{"compound": "alpha-quartz silicon dioxide", "system": "Ag_i center, charge 0, spin 1/2, about C2 symmetry, nucleus: Si with 4 O at 1.63 to 1.71 Å and 1 Ag at 2.46 Å, 2.46 Å from the atom with the most spin", "method": "HSE06", "remark": "this charge is never the stable one; the isotropic part lacks core polarization", "²⁹Si HFC A_xx (principal value of smallest magnitude) [MHz]": -195, "²⁹Si principal hyperfine coupling constant (intermediate in magnitude) [MHz]": -199, "largest-magnitude principal value of the ²⁹Si hyperfine tensor [MHz]": -243}
{"compound": "elemental silicon (Si)", "system": "As_Si-Zn_Si associate, charge +1, spin 1, about C3v symmetry, nucleus: Si with 4 Si at 2.35 to 2.36 Å, 7.7 Å from the atom with the most spin, mean of 6 alike", "method": "HSE06", "remark": "the ground state is unsure; probably depends on the cell's size; the isotropic part lacks core polarization", "²⁹Si HFC A_xx (principal value of smallest magnitude) [MHz]": 0.00, "²⁹Si principal hyperfine coupling constant (intermediate in magnitude) [MHz]": -0.16, "largest-magnitude principal value of the ²⁹Si hyperfine tensor [MHz]": -3.51}
{"compound": "sinoite (disilicon dinitride oxide)", "system": "V_O-V_Si associate, charge -3, spin 1/2, about C1 symmetry, nucleus: Si with 3 N at 1.74 to 1.76 Å, with the most spin", "method": "HSE06", "remark": "the isotropic part lacks core polarization", "²⁹Si HFC A_xx (principal value of smallest magnitude) [MHz]": -1047, "²⁹Si principal hyperfine coupling constant (intermediate in magnitude) [MHz]": -1049, "largest-magnitude principal value of the ²⁹Si hyperfine tensor [MHz]": -1235}
{"compound": "4H-carborundum", "system": "Ti_Si-V_C associate, 4H polytype, charge +1, spin 1/2, on the hexagonal site of C and the quasi-cubic site of Si, about Cs symmetry, nucleus: Si with 4 C at 1.89 to 1.91 Å, 3.37 Å from the atom with the most spin", "method": "HSE06", "remark": "the isotropic part lacks core polarization", "²⁹Si HFC A_xx (principal value of smallest magnitude) [MHz]": -13.0, "²⁹Si principal hyperfine coupling constant (intermediate in magnitude) [MHz]": -13.0, "largest-magnitude principal value of the ²⁹Si hyperfine tensor [MHz]": -15.3}
{"compound": "beta-trisilicon tetranitride", "space_group": "#176", "system": "Ti_Si-H_i associate, charge 0, spin 1/2, about Cs symmetry, nucleus: Si with 4 N at 1.67 to 1.74 Å, 3.2 Å from the atom with the most spin", "method": "HSE06", "remark": "the isotropic part lacks core polarization", "²⁹Si HFC A_xx (principal value of smallest magnitude) [MHz]": -29.9, "²⁹Si principal hyperfine coupling constant (intermediate in magnitude) [MHz]": -30.0, "largest-magnitude principal value of the ²⁹Si hyperfine tensor [MHz]": -35.8}
{"compound": "zinc-blende SiGe", "system": "Si_i center, an ordered alloy, charge -1, spin 1/2, about C1 symmetry, nucleus: Si with 1 Si at 2.35 Å and 3 Ge at 2.41 Å, 4.34 Å from the atom with the most spin", "method": "HSE06", "remark": "the state is in doubt; probably depends on the cell's size; the isotropic part lacks core polarization", "²⁹Si HFC A_xx (principal value of smallest magnitude) [MHz]": -105, "²⁹Si principal hyperfine coupling constant (intermediate in magnitude) [MHz]": -106, "largest-magnitude principal value of the ²⁹Si hyperfine tensor [MHz]": -114}